r²SCAN predicts that interstitial Zn at the Ga core of the Lomer edge dislocation in gallium arsenide (space group F4̄3m) (Burgers vector 1/2⟨110⟩, line along ⟨110⟩, glide plane (001), core structure: 5/7 ring, one defect per 16.0 Å of line) (remark: not checked against measurements; the crystal between the cell's cores is strongly sheared) has an ε(+2/0) − E_VBM in the bulk of 0.55 eV. r²SCAN predicts that N on Si's site at the perfect screw dislocation in silicon carbide (space group F4̄3m) (Burgers vector 1/2⟨110⟩, line along ⟨110⟩, core structure: glide set, reconstructed with a double period, one defect per 12.3 Å of line) (remark: not checked against measurements) has a core-site defect level (+2/+1) above bulk Ev of 0.49 eV, a core-site defect level (+1/0) above bulk Ev of 1.21 eV, a core-site defect level (0/-1) above bulk Ev of 1.42 eV and an ε(+1/0) − E_VBM in the bulk of 1.35 eV.